First-principles data

a photovoltaic cell's simulation (drift-diffusion, with HSE06's gap and AMSET on r2SCAN's bands) run on Ho2S3 (holmium sulfide) in No. 62 finished: cell efficiency in sunlight = 5.97 %, fill factor in sunlight = 67 %, short-circuit current per watt in sunlight = 190 mA/W, open-circuit voltage in sunlight = 0.47 V
a photovoltaic cell's simulation (drift-diffusion, with G0W0's gap and AMSET on r2SCAN's bands) run on Ba2BiTaO6 in C2/m, light: sun, lifetime: 1, gap: G0W0, bands: semilocal finished: cell efficiency in sunlight = 1.35 %, open-circuit voltage in sunlight = 2.41 V, short-circuit current per watt in sunlight = 6 mA/W, fill factor in sunlight = 88 %
a photovoltaic cell's simulation (drift-diffusion, with HSE06's gap and AMSET on r2SCAN+U's bands) run on Ti3SnO8 (titanium tin oxide) in No. 3 finished: cell efficiency in sunlight = 0 %
a photovoltaic cell's simulation (drift-diffusion, with HSE06's gap and AMSET on r2SCAN's bands) run on Ba2PCl in No. 166 finished: cell efficiency in sunlight = 12.9 %, fill factor in sunlight = 79 %, short-circuit current per watt in sunlight = 142 mA/W, open-circuit voltage in sunlight = 1.16 V
a photovoltaic cell's simulation (drift-diffusion, with HSE06's gap and AMSET on r2SCAN's bands) run on BaRh2Ge4S6 in Pbca finished: cell efficiency in sunlight = 13.4 %, fill factor in sunlight = 85 %, short-circuit current per watt in sunlight = 118 mA/W, open-circuit voltage in sunlight = 1.34 V
a photovoltaic cell's simulation (drift-diffusion, with HSE06's gap and AMSET on r2SCAN's bands) run on Sr5Bi2Se2S6 in No. 164 finished: cell efficiency in sunlight = 2.24 %, fill factor in sunlight = 50 %, short-circuit current per watt in sunlight = 249 mA/W, open-circuit voltage in sunlight = 0.18 V
a photovoltaic cell's simulation (drift-diffusion from r2SCAN and HSE06, with an input set by hand) run on Ga4SnSb2Te in I-42m, light: sun, lifetime: 1, gap: HSE06, bands: semilocal, shift: 0.08 (remark: with an input set by hand) finished: cell efficiency in sunlight = 2.27 %, open-circuit voltage in sunlight = 0.13 V, short-circuit current per watt in sunlight = 397 mA/W, fill factor in sunlight = 44 %
a photovoltaic cell's simulation (drift-diffusion, with HSE06's gap and AMSET on r2SCAN's bands) run on PbZrS3 (lead zirconium sulfide) in No. 62 finished: cell efficiency in sunlight = 9.44 %, fill factor in sunlight = 77 %, short-circuit current per watt in sunlight = 137 mA/W, open-circuit voltage in sunlight = 0.89 V
a photovoltaic cell's simulation (drift-diffusion, with HSE06's gap and AMSET on r2SCAN's bands) run on BaCdPF in P4/nmm finished: cell efficiency in sunlight = 6.9 %, fill factor in sunlight = 78 %, short-circuit current per watt in sunlight = 82 mA/W, open-circuit voltage in sunlight = 1.07 V
a photovoltaic cell's simulation (drift-diffusion, with HSE06's gap and AMSET on r2SCAN's bands) run on CuAlGeSe4 in No. 82 finished: cell efficiency in sunlight = 12.55 %, fill factor in sunlight = 84 %, short-circuit current per watt in sunlight = 121 mA/W, open-circuit voltage in sunlight = 1.23 V
a photovoltaic cell's simulation (drift-diffusion, with HSE06's gap and AMSET on r2SCAN's bands) run on Sb2Se2S in Pnma, light: sun, lifetime: 1, gap: HSE06, bands: semilocal finished: cell efficiency in sunlight = 13.9 %, open-circuit voltage in sunlight = 0.82 V, short-circuit current per watt in sunlight = 217 mA/W, fill factor in sunlight = 78 %
a photovoltaic cell's simulation (drift-diffusion, with HSE06's gap and AMSET on r2SCAN's bands) run on BaCd2P2 in P-3m1, light: sun, lifetime: 1, gap: HSE06, bands: semilocal finished: cell efficiency in sunlight = 18.1 %, open-circuit voltage in sunlight = 0.89 V, short-circuit current per watt in sunlight = 253 mA/W, fill factor in sunlight = 80 %
a photovoltaic cell's simulation (drift-diffusion, with HSE06's gap and AMSET on r2SCAN's bands) run on NaNbO3 (sodium niobium oxide) in No. 161 finished: cell efficiency in sunlight = 0 %
a photovoltaic cell's simulation (drift-diffusion, with G0W0's gap and AMSET on r2SCAN's bands) run on BaCu2Te2 (barium copper telluride) in No. 62, light: sun, lifetime: 1, gap: G0W0, bands: semilocal finished: cell efficiency in sunlight = 6.15 %, open-circuit voltage in sunlight = 0.32 V, short-circuit current per watt in sunlight = 307 mA/W, fill factor in sunlight = 62 %
a photovoltaic cell's simulation (drift-diffusion, with HSE06's gap and AMSET on r2SCAN's bands) run on SnP2S6 in R3 finished: cell efficiency in sunlight = 8.21 %, fill factor in sunlight = 84 %, short-circuit current per watt in sunlight = 71 mA/W, open-circuit voltage in sunlight = 1.37 V
a photovoltaic cell's simulation (drift-diffusion, with HSE06's gap and AMSET on r2SCAN's bands) run on Ca2PbSnTe4 (calcium lead tin telluride) in No. 166, light: sun, lifetime: 1, gap: HSE06, bands: semilocal finished: cell efficiency in sunlight = 12.31 %, open-circuit voltage in sunlight = 0.55 V, short-circuit current per watt in sunlight = 311 mA/W, fill factor in sunlight = 72 %